We ran r2SCAN+U on ZnCoSnF6 (P312) and found that its magnitude of the Co spin magnetic moment with spin-orbit coupling is 2.64 μB.
We ran r2SCAN shifted to the HSE06 gap on LiNd4AgO8 (Cmmm) (remark: 4f levels left out) and found that its calculated absorption threshold measured from the band-gap energy is 0.63 eV, its direct absorption onset at α = 10 μm⁻¹ is 3.42 eV, its linear absorption coefficient (direct transitions, 589 nm) is 0.00 per μm and its η_max of an ideal 0.5 μm thick solar cell (direct transitions only) is 5.8 %.
We ran HSE06 hybrid DFT on Tl3InF6 (Fm-3m) and found that its calculated direct band gap is 3.68 eV, its calculated Eg^SOC is 3.43 eV and its calculated Eg^dir (with SOC) is 3.46 eV.
We ran r2SCAN meta-GGA on SrGa2Ge (Pnma) and found that its C_abs/V of a small sphere in water (400–700 nm) is 13 μm²/μm³ and its C_abs/V of a small sphere in water (700–1350 nm) is 3.5 μm²/μm³.
We ran r2SCAN meta-GGA on CrCoIr2 (Pmmn) and found that its fractional change in magnetic moment per fractional change in volume is 2.39 and its bulk modulus of elasticity is 234 GPa.
When Sc4Sn (Imma) is calculated with r2SCAN meta-GGA, the calculated Eg is 0.00 eV.
We ran r2SCAN+rVV10 on C15H11BrN2O (P-1) and found that its magnitude of e²qQ/h at the Br site is 569 MHz and its highest Br NQR frequency is 285 MHz.
When Sc3Hf2In3 (Immm) is calculated with r2SCAN meta-GGA, the indium 5p occupation number per atom is 2.5 and the In 5p-band center vs. EF (occupied states) is -2.43 eV.
We ran r2SCAN meta-GGA on K4IrH6 (Im-3m) and found that its DOS at EF is 0.21 per eV per atom.
When ScMg2Au8 (C2/m) is calculated with r2SCAN meta-GGA, the average Bader volume of Sc is 10.2 Å3, the average Bader volume of Mg is 5.6 Å3 and the average Bader volume of Au is 21.5 Å3.
We ran r2SCAN meta-GGA on Ca2Al2Ge3 (C2/m) and found that its aluminum 3p occupation number per atom is 2.0, its Al 3p-band center vs. EF (occupied states) is -4.20 eV, its germanium 4s occupation number per atom is 1.5, its Ge 4s-band center vs. EF (occupied states) is -8.11 eV, its germanium 4p occupation number per atom is 3.5 and its Ge 4p-band center vs. EF (occupied states) is -2.16 eV.
We ran r2SCAN meta-GGA on Y2Ir2Al (Immm) and found that its interband contribution to ε2 at 0.5 eV is 60, its interband contribution to ε2 at 0.75 eV is 45, its interband contribution to ε2 at 1 eV is 26, its interband contribution to ε2 at 1.25 eV is 20, its interband contribution to ε2 at 1.5 eV is 19 and its interband contribution to ε2 at 2 eV is 11.
When Ba2Pt5Au12 (R-3m) is calculated with r2SCAN meta-GGA, the C_abs/V of a small sphere in water (400–700 nm) is 17 μm²/μm³ and the C_abs/V of a small sphere in water (700–1350 nm) is 5.9 μm²/μm³.
We ran r2SCAN meta-GGA on Hf4Ga3Al (Pmm2) and found that its calculated Eg^SOC is 0.00 eV.
When Ba3In2(HPO3)6 (R-3) is calculated with HSE06 hybrid DFT, the calculated direct band gap is 7.10 eV and the calculated Eg^SOC is 6.94 eV.
We ran r2SCAN meta-GGA on Rh4PdBe5 (P4/mmm) and found that its ħω_p is 7.19 eV, its r.m.s. Fermi speed is 7.11 ×10⁵ m/s, its ρ0 × λ is 7.97 ×10⁻¹⁶ Ω m², its min. plasma freq. is 6.07 eV, its maximum plasma energy ħω_p is 7.68 eV and its ρλ product along the best axis is 6.82 ×10⁻¹⁶ Ω m².
We ran r2SCAN meta-GGA on Pd5Au2Sn (I4/mmm) and found that its palladium 4d occupation number per atom is 9.4, its Pd 4d-band center vs. EF (occupied states) is -2.50 eV, its gold 5d occupation number per atom is 9.7, its Au 5d-band center vs. EF (occupied states) is -3.93 eV, its tin 5s occupation number per atom is 1.4 and its Sn 5s-band center vs. EF (occupied states) is -7.93 eV.
When C24H14O4 (P-1) is calculated with r2SCAN+rVV10, the shortest C–H bond length is 1.08 Å, the shortest C–O bond length is 1.21 Å and the shortest C–C distance is 1.39 Å.
When Ba3Ca2(PO4)3F (P6_3/m) is calculated with r2SCAN meta-GGA, the mn* parallel to the (001) plane is 0.55 m_e and the me*[001] is 0.52 m_e.
When La3PdAg3 (Imm2) is calculated with r2SCAN meta-GGA (remark: metallic, and in good metals electrons carry most of the heat), the Pugh's ratio B/G is 4.70, the longitudinal sound velocity vL is 3.02 km s⁻¹, the speed of sound (transverse waves) is 1.23 km s⁻¹, the mean acoustic wave velocity is 1.39 km s⁻¹, the Debye characteristic temperature is 138 K and the minimum lattice contribution to the thermal conductivity is 0.34 W/m-K.
When Ca3Ir2Ge2 (Pbcm) is calculated with r2SCAN meta-GGA, the Ca 3d partial density of states at the Fermi level per eV per Ca atom is 0.16, the Ir 5d partial density of states at the Fermi level per eV per Ir atom is 0.36, the Ge 4s partial density of states at the Fermi level per eV per Ge atom is 0.014 and the Ge 4p partial density of states at the Fermi level per eV per Ge atom is 0.37.
When Sr4Al3Ge (Pmm2) is calculated with r2SCAN meta-GGA, the volume per atom is 32.4 Å^3/atom.
When GaCrS3 (Pnma) is calculated with r2SCAN shifted to the HSE06 gap, the RI at 589 nm (along a) is 2.65, the b-axis refractive index at 589 nm is 2.78 and the nc(589 nm) is 2.67.
We ran r2SCAN meta-GGA on ZrPt9Zn2 (P4/mmm) and found that its reflection dip wavelength λ_dip is 740 nm and its dip reflectivity R_dip is 52 %.